First-principles data

r2SCAN+rVV10 predicts that ZnN2O2F4 (P21/c) has a shear modulus of 15 GPa and a Young's modulus of 39 GPa.
r2SCAN+U gives orthorhombic GdNiO₃ a shear modulus of 82 GPa and a Young's modulus of 215 GPa.